DFT results

| Crystal | Case | Functional | Remark | Surface energy [J/m²] |
|---|---|---|---|---|
| (001)-oriented MoSi2-type Au₂Al surface | 4.4 Å slab | LDA | doubtful: it includes the strain energy of another functional's geometry | 1.55 |